First-principles data

Ir₃Ni(11-20) (P-6m2, hexagonal), 6.7 Å thick
functional: HSE
computed band gap: 0.00 eV